We ran HSE06 hybrid DFT on the (0001) surface of Co2Sn3 (space group P63/mmc, no. 194) (slab thickness = 18.9 Å) (remark: doubtful: it includes the strain energy of another functional's geometry) and found that its surface formation energy is 0.9 J m-2.